When Ge-substituted InP (F-43m, P-site dopant fraction 6.25%, dopant concentration 1.2×10²¹ cm⁻³) (periodic array of neutral dopants, at the undoped r2SCAN+rVV10 lattice, no spin-orbit coupling) is calculated with r2SCAN (remark: not checked against measurements), the fraction of spectral weight remaining in the unfolded band at the Fermi surface (FS) is 63 %, the Ge-projected weight of the band at EF is 16 % and the percentage contribution of the replaced atom to the undoped band at the Fermi level is 4.6 %.

We ran TASK on r²SCAN geometries on Sn-doped GaN (P63mc, 6.25% of Ga sites substituted, 2.7×10²¹ cm⁻³) (periodic array of neutral dopants, at the undoped r2SCAN lattice, no spin-orbit coupling) (remark: not checked against measurements) and found that its fraction of spectral weight remaining in the unfolded band at the Fermi surface (FS) is 66 %, its Sn-projected weight of the band at EF is 16 % and its percentage contribution of the replaced atom to the undoped band at the Fermi level is 2.3 %.